DFT results

With SevenNet-l3i5 (machine-learned potential), we obtain for an I substitutional on Se in ordered PbS0.75Se0.25 (space group Pmmm) (site fraction 1/4) a substitution energy E_sub of 0.33 eV.
With r2SCAN, we obtain for a B substitutional on Zn (next to 4 S) in ordered Cd0.5Zn0.5S0.5Se0.5 (space group R3m) (site fraction 1/8) a substitution energy E_sub of 3.70 eV.
Calculations on a C substitutional on H in BaGa2H2 (space group P-3m1) (site fraction 1/12) with LDA (remark: doubtful: it includes the strain energy of another functional's geometry) yield a substitution energy E_sub of 5.38 eV.
With r2SCAN, we obtain for a Sn substitutional on Ge in ordered PdGe0.25Si0.75 (space group R3) (site fraction 1/4) (remark: doubtful: it includes the strain energy of another functional's geometry) a substitution energy E_sub of 0.15 eV.